Computed values

crystal; case; method; shortest interfacial C-Ge bond, adsorbate C to substrate Ge [Å]; maximum change in C–O bond length upon adsorption [Å]
CO adsorbed on the clean, buckled-dimer Ge(100)-p(2×2) surface; coverage 0.78 per nm², intact; r2SCAN+rVV10; 1.96; 0.011